| crystal | symmetry | system | method | result |
|---|---|---|---|---|
| Cu2ZnSnSe2S2 | Fmm2 | - | hybrid DFT (HSE06) | calculated energy gap 0.8 eV |
| LaTiSbO6 (11-22) surface | P312 | - | DFT (r2SCAN) | surface energy γ 1.0 J m⁻² |
| Y2SiS (001) surface | I41/amd | - | DFT (r2SCAN) | surface energy γ 0.8 J m⁻² |
| rubidium zirconium telluride (Rb2ZrTe3) | P21/c | - | DFT (r2SCAN) | V/N 40 Å³ per atom |
| intermetallic Y4Mg3Co2 | P2/m | - | r2SCAN+rVV10 | formation energy per atom -0.1 eV/atom |
| FeSiB (151) surface | Cmcm | - | DFT (r2SCAN) | work function φ 4.7 eV |
| Ba5Pd3 | C2/m | - | DFT (r2SCAN) | magnetic moment per atom 0.0 μB/atom |
| La2Sn2O7 pyrochlore | - | - | HSEsol | V/N 14 Å³ per atom |
| orthorhombic perovskite BiInO3 | Pna21 | - | HSE06 with spin-orbit coupling where it matters, over all directions | electron effective mass m* 1.93 m₀ |
| Cs12Hg11CdSb12Se36 | Cm | - | HSEsol | magnetic moment per atom 0.0 μB/atom |
| IrIn | C2/m | (010) surface | DFT (r2SCAN) | work function φ 4.8 eV |
| intermetallic TiNbRu2 (211) surface | Fm-3m | - | r2SCAN+rVV10 | surface energy γ 2.8 J m⁻² |